Computed values

Within HSE06, Li$_2$ZrMoO$_6$ (space group R3) is found to have a V/N of 10.7 Å³ per atom.

LiPdBe2 (space group F-43m) was studied in r²SCAN, where its V/N equals 10.6 Å³ per atom.

Zr$_3$HgAl (space group Cmmm) was studied in GGA-PBEsol, where its V/N equals 20.2 Å³ per atom.

Within r²SCAN, In3O3(BO3) (space group R3) is found to have a V/N of 12.0 Å³ per atom.

Within r²SCAN+rVV10, CsYBr$_3$ (space group P6$_3$/mmc) is found to have a V/N of 34.6 Å³ per atom.

Within r²SCAN+rVV10, AlVO$_4$ (space group Cmcm) is found to have a V/N of 10.6 Å³ per atom.

AlTiO3(OH) (space group Pm, monoclinic) was studied in r²SCAN, where its V/N equals 8.6 Å³ per atom.

ZrNbAs (space group Pnma) was studied in r²SCAN, where its V/N equals 18.3 Å³ per atom.

Within r²SCAN+rVV10, InTa$_2$S$_4$ (space group Pmm2) is found to have a V/N of 21.5 Å³ per atom.

Within r²SCAN, LaTc$_4$Si$_2$ (space group Cmmm) is found to have a V/N of 17.2 Å³ per atom.

tI-Na$_2$ZnSn$_5$ was studied in r²SCAN, where its V/N equals 28.7 Å³ per atom.

Within r²SCAN+rVV10, Na$_5$SbS$_4$Cl$_2$ (space group Amm2) is found to have a V/N of 25.2 Å³ per atom.